Simulation summary

r²SCAN run on SrNi₄P₃ (space group P4/mmm, tetragonal) finished: density of states at the Fermi level = 0.60 per eV per atom
r2SCAN+rVV10 run on Ba₃AlBi₃ (space group Cmce, orthorhombic) finished: splitting of the top two valence bands = 0.00 eV